Computed values

r2SCAN meta-GGA gives ThRh₂In₂ (Cmc2₁) a ΔEf of -0.73 eV per atom.
r2SCAN+rVV10 predicts that C₂O₂N₂Br₂ (P2₁/c) has a ΔEf of -0.14 eV per atom.
r2SCAN+rVV10 predicts that Zr₃Tc₂Ag (P4/mmm) has a ΔEf of -0.34 eV per atom.
r2SCAN meta-GGA gives Ta₄Co₄Si₇ (I4/mmm) a ΔEf of -0.58 eV per atom.